formula, case, method, remark, result
Si–O bond scission via acidic hydrolysis with H₃O⁺(aq) in the SiF₃–OB(OH)₂ cluster model of borosilicate glass, "3 further explicit waters, etchant at 1 mol/L, associative path", ωB97M-V/C-PCM//B3LYP-D4, "this method missed its lab check; the change with temperature is unreliable; probably too high, as the hydronium must stay beside the bond", log10 of the per-bond transition state theory rate in s⁻¹ at 80 °C in 1 M etchant -0.7; log10 of the per-bond transition state theory rate in s⁻¹ at 160 °C in 1 M etchant -0.4
BF₃ adsorption on fluorinated β-Ga₂O₃(010) (2.9 F_t and 8.7 F_br per nm²), "coverage 0.73 per nm², intact", r2SCAN+rVV10, "the surface is metastable, as it has a lower form", "Bader charge on the adsorbate (net, positive for electron loss) 0.02 e; vacuum level shift ΔE_vac due to adsorption 0.15 eV"